Calculated properties

With r2SCAN, we obtain for SnMg$_3$Li$_2$P$_4$ [#121] a bulk modulus of 58 GPa.

With r2SCAN, we obtain for Ga$_2$Ti$_5$C$_3$ [#166] a bulk modulus of 163 GPa.

Calculations on Ba9W7O27 [R-3m] with r2SCAN yield a bulk modulus of 131 GPa.

With r2SCAN+U, we obtain for V$_2$AlCa$_2$O$_9$ [#11] a bulk modulus of 73 GPa.

With r2SCAN+rVV10, we obtain for GaIr$_2$Mg$_3$LiGe [#164] a bulk modulus of 95 GPa.

With r2SCAN+rVV10, we obtain for Sn$_3$Pt$_2$Zr [#115] a bulk modulus of 128 GPa.

With r2SCAN, we obtain for Ir$_2$Mg$_2$Lu$_3$Dy$_5$ [#216] a bulk modulus of 62 GPa.

Calculations on PdAs$_2$ [#58] with r2SCAN+rVV10 yield a bulk modulus of 124 GPa.